Computed values

According to ωB97X-D3(BJ), the transition state of the gas-phase ligand exchange Ta((CH3)3CN)(N(CH3)2)3 + BCl3 → Ta((CH3)3CN)(N(CH3)2)2Cl + BCl2N(CH3)2 (singlet PES, step 2/2) has a d(Ta–N) for the bond broken by the reaction of 2.70 angstrom, a MBO(Ta–N) for the bond broken during the reaction of 0.17, a d(B–Cl) for the bond broken by the reaction of 2.83 angstrom, a MBO(B–Cl) for the bond broken during the reaction of 0.11, a r(Ta–Cl) for the bond made in the reaction of 2.43 angstrom and a Mayer bond order of the Ta–Cl bond formed in the reaction of 0.86.